r2SCAN+rVV10 run on Mg4CrN4Se (space group I-4, No. 82) finished: crystallographic density D_x = 3.44 g cm⁻³, energy above the convex hull of competing phases = 117 meV per atom, cohesive energy per atom = 4.20 eV per atom